DFT results

At the DFT-PBEsol level, Ge1 Mn1 Sn1 [I4mm] shows an E_form of 0.12 eV atom⁻¹.
According to DFT-PBEsol, SrEu4Mg [P4/mmm] (on the lattice of SrCa4Mg) has an elastic constant C44 of 18.38 GPa, a largest local spin magnetic moment μ_spin of 7.274 μB, a ν_VRH of 0.206, a longitudinal acoustic velocity (polycrystalline average) of 2.396 km/s, an isotropic aggregate VS of 1.457 km/s and a Debye temperature from elastic constants of 141.2 K.